DFT results

Crystal; Symmetry; Theory; Atomic volume [Å^3/atom]
Co₅F₁₄; No. 2; r2SCAN+U; 12.0
CaC4; R-3m; r2SCAN+rVV10; 12.9
Cr₂MnTl₂O₆; No. 15; r2SCAN+rVV10; 15.0
CoTaN2; P63/mmc; r2SCAN; 10.0